First-principles data

Q: What does LC-ωPBE-D3(BJ)/SMD//B3LYP-D4 give for HF-mediated Si–N bond cleavage in the Si(NH<sub>2</sub>)(OH)<sub>2</sub>-N(SiH<sub>3</sub>)<sub>2</sub> cluster model of SiN_x in water (3 further explicit waters, etchant at 1 mol/L, associative path) (remark: this method missed its lab check; the change with temperature is unreliable; probably overstates the barrier, as another protonated group would leave first; a lower path may exist; ωB97M-V's Si-N barriers are far below those from measured etch rates)?
A: The common logarithm of the transition-state theory (TST) rate per bond per second in 1 molar etchant at 80 °C is 1.7.

Q: What does LC-ωPBE-D3(BJ)/SMD//B3LYP-D4 give for the aqueous cleavage of the Si-O bond of Si(OSiH3)2(CH3)-OSiH3 (a cluster model of a low-k organosilicate) by water (helped by H2PO4⁻) (3 further explicit waters, etchant at 1 mol/L, associative path) (remark: this method missed its lab check; the change with temperature is unreliable)?
A: The common logarithm of the transition-state theory (TST) rate per bond per second in 1 molar etchant at 80 °C is -0.8 and the common logarithm of the transition-state theory (TST) rate per bond per second in 1 molar etchant at 160 °C is -0.2.

Q: What does r2SCAN-D4/SMD//B3LYP-D4 give for the aqueous cleavage of the B-O bond of B(OH)2-OSi(OH)3 (a cluster model of borosilicate glass) by HF with acetic acid (3 further explicit waters, etchant at 1 mol/L, its parts already together, associative path) (remark: this method missed its lab check; the change with temperature is unreliable)?
A: The log10 of the Eyring rate constant per bond (s⁻¹) at 80 °C and 1 M preassociated etchant is 6.4.

Q: What does PBE0-D3(BJ)/SMD//B3LYP-D4 give for acid hydrolysis of the Si–N bond in the silicon nitride cluster model SiF<sub>3</sub>-NH<sub>2</sub> by H<sub>3</sub>O⁺ in aqueous solution (3 further explicit waters, etchant at 1 mol/L, associative path) (remark: this method missed its lab check; the change with temperature is unreliable; probably too high, as the hydronium must stay beside the bond; ωB97M-V's Si-N barriers are far below those from measured etch rates)?
A: The common logarithm of the transition-state theory (TST) rate per bond per second in 1 molar etchant at 80 °C is 2.9 and the common logarithm of the transition-state theory (TST) rate per bond per second in 1 molar etchant at 160 °C is 2.9.

Task: estimate the r2SCAN-D4/SMD//B3LYP-D4 result for Si-O bond breaking by OH⁻(aq) in SiO<sub>2</sub> modeled as a SiF<sub>3</sub>-OSiH<sub>3</sub> cluster (3 further explicit waters, etchant at 1 mol/L, associative path) (remark: this method missed its lab check; the change with temperature is unreliable).
Answer: common logarithm of the transition-state theory (TST) rate per bond per second in 1 molar etchant at 80 °C 4.3

Q: What does r2SCAN-D4/SMD//B3LYP-D4 give for the aqueous cleavage of the Si-N bond of Si(NH2)2F-NHSiH3 (a cluster model of silicon nitride) by HF with H3PO4 (3 further explicit waters, etchant at 1 mol/L, its parts already together, associative path) (remark: this method missed its lab check; the change with temperature is unreliable; probably overstates the barrier, as another protonated group would leave first; ωB97M-V's Si-N barriers are far below those from measured etch rates)?
A: The log10 of the Eyring rate constant per bond (s⁻¹) at 80 °C and 1 M preassociated etchant is 7.7 and the log10 of the Eyring rate constant per bond (s⁻¹) at 160 °C and 1 M preassociated etchant is 8.8.

Task: estimate the PBE0-D3(BJ)/SMD//B3LYP-D4 result for NH<sub>3</sub>-mediated hydrolytic cleavage of the Si–Si bond of the silicon model cluster SiH<sub>2</sub>(SiH<sub>3</sub>)-SiH<sub>3</sub> in water (3 further explicit waters, etchant at 1 mol/L, associative path) (remark: this method missed its lab check; the change with temperature is unreliable).
Answer: common logarithm of the transition-state theory (TST) rate per bond per second in 1 molar etchant at 80 °C -0.7

Q: What does r2SCAN-D4/SMD//B3LYP-D4 give for Ge-Si bond breaking by HF<sub>2</sub>⁻(aq) in SiGe modeled as a Ge(SiH<sub>3</sub>)(OH)<sub>2</sub>-SiH<sub>3</sub> cluster (1 further explicit water, etchant at 1 mol/L, associative path) (remark: this method missed its lab check; the change with temperature is unreliable; rough, as its top isn't a saddle; with so few waters the separated reactants lie too high, so the etchant seems too reactive; ωB97M-V's barriers for Ge and SiGe are far above those from measured etch rates)?
A: The common logarithm of the transition-state theory (TST) rate per bond per second in 1 molar etchant at 80 °C is -7.3.

Task: estimate the ωB97M-V/C-PCM//B3LYP-D4 result for the breaking of the silicon–silicon bond in SiH<sub>2</sub>(SiH<sub>3</sub>)-SiH<sub>3</sub> (a molecular model of silicon) by HF together with HCl in water (3 further explicit waters, etchant at 1 mol/L, its parts already together, direct path with no adduct) (remark: this method missed its lab check; the change with temperature is unreliable).
Answer: log10 of the Eyring rate constant per bond (s⁻¹) at 80 °C and 1 M preassociated etchant -10.1

Q: What does PBE0-D3(BJ)/SMD//B3LYP-D4 give for the aqueous cleavage of the Si-O bond of Si(OH)F2-OSi(OH)3 (a cluster model of SiO2) by HF2⁻ (3 further explicit waters, etchant at 1 mol/L, associative path) (remark: this method missed its lab check; the change with temperature is unreliable)?
A: The common logarithm of the transition-state theory (TST) rate per bond per second in 1 molar etchant at 80 °C is 5.2.

Q: What does DLPNO-CCSD(T)/CBS//B3LYP-D4 plus ωB97M-V/SMD solvation give for the aqueous cleavage of the Si-Si bond of Si(OSiH3)(SiH3)(OH)-SiH3 (a cluster model of silicon with oxygen) by F⁻ (3 further explicit waters, etchant at 1 mol/L, associative path) (remark: this method missed its lab check; the change with temperature is unreliable)?
A: The common logarithm of the transition-state theory (TST) rate per bond per second in 1 molar etchant at 80 °C is 3.0.

Q: What does ωB97M-V/C-PCM//B3LYP-D4 give for the hydrolysis of the Ge-Ge bond in GeH<sub>2</sub>(OH)-GeH<sub>3</sub> (a cluster model of germanium) in aqueous solution (3 further explicit waters, in pure water, direct path with no adduct) (remark: this method missed its lab check; the change with temperature is unreliable; ωB97M-V's barriers for Ge and SiGe are far above those from measured etch rates)?
A: The log10(k<sub>Eyring</sub>/s⁻¹) per bond at 80 °C in pure water is -10.8 and the log10(k<sub>Eyring</sub>/s⁻¹) per bond at 160 °C in pure water is -7.8.

Q: What does r2SCAN-D4/SMD//B3LYP-D4 give for the aqueous cleavage of the Ti-O bond of Ti(OH)3-OTi(OH)3 (a cluster model of TiO2) by HCl (3 further explicit waters, etchant at 1 mol/L, its parts already together, a path on which the metal first binds the new group) (remark: this method missed its lab check; the change with temperature is unreliable; the metal has fewer neighbors than in many solids, so may react far more easily than its film; the metal may hold too few waters; ωB97M-V's barriers on metals are below measured ones; forms with a further bridge, which can be much lower, were left out)?
A: The log10 of the Eyring rate constant per bond (s⁻¹) at 80 °C and 1 M preassociated etchant is 5.1.

Q: What does r2SCAN-D4/SMD//B3LYP-D4 give for H<sub>3</sub>O⁺-mediated Ga–O bond hydrolysis in Ga(OH)F(H<sub>2</sub>O)–OGa(OH)<sub>2</sub>(H<sub>2</sub>O) (Ga<sub>2</sub>O<sub>3</sub> cluster model) in aqueous solution (3 further explicit waters, etchant at 1 mol/L, hydrolysis) (remark: this method missed its lab check; the change with temperature is unreliable; the metal has fewer neighbors than in many solids, so may react far more easily than its film; the metal may hold too few waters; ωB97M-V's barriers on metals are below measured ones; forms with a further bridge, which can be much lower, were left out)?
A: The common logarithm of the transition-state theory (TST) rate per bond per second in 1 molar etchant at 80 °C is 7.1 and the common logarithm of the transition-state theory (TST) rate per bond per second in 1 molar etchant at 160 °C is 7.0.

Task: estimate the ωB97M-V/C-PCM//B3LYP-D4 result for the aqueous cleavage of the Si-N bond of SiF3-N(SiH3)2 (a cluster model of silicon nitride) by H2F3⁻ (3 further explicit waters, etchant at 1 mol/L, associative path) (remark: this method missed its lab check; the change with temperature is unreliable; ωB97M-V's Si-N barriers are far below those from measured etch rates).
Answer: common logarithm of the transition-state theory (TST) rate per bond per second in 1 molar etchant at 80 °C 6.3

Task: estimate the r2SCAN-D4/SMD//B3LYP-D4 result for the Si–H bond-breaking reaction of Si(GeH<sub>3</sub>)(SiH<sub>3</sub>)(OH)–H, a cluster model for SiGe, with OH⁻(aq) (3 further explicit waters, etchant at 1 mol/L, associative path) (remark: this method missed its lab check; the change with temperature is unreliable).
Answer: common logarithm of the transition-state theory (TST) rate per bond per second in 1 molar etchant at 80 °C 5.3